Simulation summary

gaseous BiI2⁻, triplet, anion of: bismuth diiodide | ωB97X-D3(BJ) | energy of zero-point vibrations 0.017 eV
a-InGaZnO4 at a low density of 5.53 g/cm³, O atom (bonded to 3 In and 1 Zn; 2.79 Å from the defect) at an O vacancy (charge 0; the missing O was bonded to 4 In; nearest metals In at 2.0 Å, In at 2.1 Å, In at 2.5 Å, In at 2.5 Å and Ga at 3.5 Å) | LAK on r2SCAN geometries (remark: such values missed their lab check; a learned potential made the glass) | C_Q(¹⁷O) -1.51 MHz